{"formula": "carbon monofluoride", "sg": "P6₃mc, no. 186", "xc": "G0W0 from r2SCAN", "calculated G0W0+SOC direct band gap [eV]": 6.41, "calculated offset of the smallest direct gap above the band gap in G0W0 with SOC [eV]": 0.00}
{"formula": "molybdenum gallium carbide Mo₄GaC₃", "sg": "P6₃/mmc, no. 194", "case": "(0001)-oriented surface", "xc": "r²SCAN", "specific surface energy [J m-2]": 1.9}
{"formula": "barium technetium oxide BaTcO₃", "sg": "Pm3̄m, no. 221", "xc": "r2SCAN (on a learned potential's structures, which DFT didn't relax again where its forces were small, with any size correction from that potential's own relaxations)", "interstitial Cu migration barrier along the lowest-energy path [eV]": 1.04}
{"formula": "Ni3Ga2Al", "sg": "P-3m1", "case": "(11-20) surface, no spin", "xc": "r²SCAN", "specific surface energy [J m-2]": 1.4}
{"formula": "SrNdAlGeO₆ (1 1 2)", "sg": "C2/c, no. 15", "xc": "r²SCAN", "specific surface energy [J m-2]": 1.5}
{"formula": "Sb₁₁S₁₈ (1 0 1̄)", "sg": "P1, no. 1", "xc": "r²SCAN", "r2SCAN E_ads(H₂O, molecular) [eV]": -0.42}
{"formula": "potassium sodium cadmium telluride KNaCdTe₂", "sg": "P3m1, no. 156", "xc": "r2SCAN+rVV10", "incompressibility [GPa]": 23}
{"formula": "BaThAs2", "sg": "R-3m", "xc": "r²SCAN", "volumetric mass density [g cm⁻³]": 6.73, "energy relative to competing phases [meV/atom]": -101, "E_coh [eV/atom]": 5.02}
{"formula": "AgCu2O4", "sg": "P21/c", "xc": "r²SCAN", "volumetric mass density [g cm⁻³]": 6.14, "energy relative to competing phases [meV/atom]": 91, "E_coh [eV/atom]": 3.57, "DOS at the Fermi level [per eV per atom]": 0.23}
{"formula": "cesium rhodium telluride CsRh₆Te₂", "sg": "P4/mmm, no. 123", "xc": "r2SCAN+rVV10", "V/N [Å^3/atom]": 21}
{"formula": "Cs2Te", "sg": "Pnma", "xc": "HSE06", "calculated minimum vertical gap between the valence and conduction bands [eV]": 2.65, "calculated energy gap including spin-orbit interaction [eV]": 2.51, "experiment": "band gap = 3.3 eV, band gap = 3.2 eV (p-type)"}
{"formula": "gold(I) iodide", "sg": "Cmcm, no. 63", "xc": "HSE06+D3", "calculated bandgap energy [eV]": 3.0}
{"formula": "titanium dioxide", "sg": "Imma, no. 74", "xc": "r2SCAN+U", "volumetric mass density [g cm⁻³]": 2.63, "energy relative to competing phases [meV/atom]": 77, "experiment": "TiO2 (rutile, P42/mnm): density = 4.3 g/cm³ (298 K)"}
{"formula": "rhombohedral antimony selenide", "xc": "r2SCAN+D4", "volumetric mass density [g cm⁻³]": 5.83, "experiment": "Sb2Se3 (orthorhombic, Pnma): density = 5.8 g/cm³"}
{"formula": "hafnium zinc gallium phosphide HfZnGa₅P₇", "sg": "C222, no. 21", "xc": "RPBE", "E_ads of NH₃ (RPBE) [eV]": -1.67}
{"formula": "potassium magnesium tin oxide K₂MgSnO₄", "sg": "P2/c, no. 13", "xc": "HSE06", "formation energy per atom [eV/atom]": -1.9}